Simulation summary

We ran r²SCAN on BLiO₄Pb (I4̄, #82) (remark: doubtful: it includes the strain energy of another functional's geometry) and found that its formation energy is -1.79 eV/atom.

When Ge9Sn (R3m) is calculated with revTPSS (remark: doubtful: it includes the strain energy of another functional's geometry), the formation energy is 0.03 eV/atom.

We ran PBEsol on La₂ScV (Pmm2, #25) (remark: doubtful) and found that its formation energy is 0.47 eV/atom.

When Ti3VSi8 (C222) is calculated with PBEsol, the formation energy is -0.64 eV/atom.

When O₄PSb (Cmmm, #65) is calculated with PBEsol, the formation energy is -1.38 eV/atom.

When GeO₈Si₂Sn (P4̄m2, #115) is calculated with SevenNet-0 (machine-learned potential), the formation energy is -2.10 eV/atom.

When Zr2WTiSi4 (Pm) is calculated with LDA, the formation energy is -0.69 eV/atom.

When Mo₂Se₃Te (Pmn2₁, #31) is calculated with PBE+D3(BJ), the formation energy is -0.56 eV/atom.